{"formula": "T-phase (P42/nmc) Hf0.5Zr0.5O2 (001) film with 6 layers of metal ions and vacuum on both sides", "case": "indexed with a = 3.6 Å, b = 3.6 Å, c = 5.2 Å, alternating Hf/Zr planes, (1×2) surface cell, unpassivated", "xc": "r2SCAN+rVV10", "remark": "not checked against measurements; it may have no barrier to the lower form; only metastable; the k-mesh can miss a band edge", "Eea relative to the bulk conduction-band edge (mean of both sides) [eV]": 3.41}
{"formula": "freestanding (101)-oriented HfO2 thin film 8 cation layers thick, cut from the ferroelectric orthorhombic Pca2_1 phase", "case": "polar axis along c, 1 NH3 adsorbed on each surface per 36 Å² cell", "xc": "one-shot HSE06 on r2SCAN+rVV10 orbitals and geometries", "remark": "not checked against measurements; it may have no barrier to the lower form; sensitive to the arrangement of H; only metastable; the k-mesh can miss a band edge", "Eea relative to the bulk conduction-band edge (positively polarised face) [eV]": 0.04, "Eea relative to the bulk conduction-band edge (negatively polarised face) [eV]": 2.28}
{"formula": "free-standing (111) slab of monoclinic (P21/c) ZrO2 with 5 cation layers", "case": "NH3 adsorbed on both faces, 3 per 49 Å² on each", "xc": "one-shot HSE06 on r2SCAN+rVV10 orbitals and geometries", "remark": "not checked against measurements; sensitive to the arrangement of H; the k-mesh can miss a band edge", "Eea relative to the bulk conduction-band edge (mean of both sides) [eV]": -0.06}